Simulation summary

inverse spinel CuFe$_2$O$_4$ in Imma by r2SCAN -> formation energy -1.40 eV/atom; vs experiment: CuFe2O4 (phase not stated): formation enthalpy -231.35 kcal/mol (298 K)
TaNiGe in Pnma by r2SCAN -> shear modulus 84 GPa, Young's modulus 223 GPa